## orthorhombic Pd3Li3Al2 (space group Pmm2, orthorhombic), cobalt-for-palladium substitution (site 1 of 2), 1 out of 12
PBE results
substitution energy: 1.38 eV

## Na3As-type trilithium phosphide, zinc-for-lithium substitution (9-fold site), +2% biaxial strain in the (0001) plane, 1/54 doping
PBEsol results
remark: doubtful
substitution energy: 0.97 eV

## fluorite-type cobalt disilicide (space group Fm-3m, cubic), nickel-for-cobalt substitution, 1 out of 8
LAK results
remark: doubtful: it includes the strain energy of another functional's geometry
substitution energy: -0.40 eV

## monoclinic Al2Ga3As5 (space group Cm, monoclinic), titanium-for-aluminum substitution (site 2 of 2), 1 out of 6
LDA results
remark: doubtful
substitution energy: 1.09 eV

## tetragonal GdPd2P2 (space group I4/mmm, tetragonal), platinum-for-palladium substitution, 1 out of 10
r2SCAN results
remark: doubtful: it includes the strain energy of another functional's geometry
substitution energy: 0.22 eV

## orthorhombic GaAl5As6 (space group Pmm2, orthorhombic), silicon-for-arsenic substitution (site 2 of 4), 1 out of 12
r2SCAN results
remark: doubtful: it includes the strain energy of another functional's geometry
substitution energy: 2.17 eV

## rhombohedral Al2NP (space group R3m, rhombohedral), silicon-for-phosphorus substitution, 1 out of 7
PBE results
remark: doubtful: it includes the strain energy of another functional's geometry
substitution energy: 2.42 eV

## chalcopyrite cadmium silicon diarsenide (space group I-42d, tetragonal), indium-for-cadmium substitution, 1 out of 8
PBEsol results
substitution energy: 0.65 eV